[r2SCAN+rVV10] Bi2InSc3O4 (Amm2, #38) (remark: doubtful: the cell and its end members may not have kept one structure): enthalpy of mixing ΔH_mix from the I4/mmm end members Sc2BiO2 and In2BiO2 = -5.622 meV per atom